DFT results

At the r2SCAN level, Sr3Ni2Zn9 (space group No. 71) shows a volume-specific absorption cross-section σ_abs/V of a small sphere in H₂O (400–700 nm) of 23 μm²/μm³ and a volume-specific absorption cross-section σ_abs/V of a small sphere in H₂O (700–1350 nm) of 5.1 μm²/μm³.